Computed values

A (001) slab of ZrGeTe (P4/nmm, #129) was studied in r²SCAN+rVV10, where its work function equals 4.82 eV.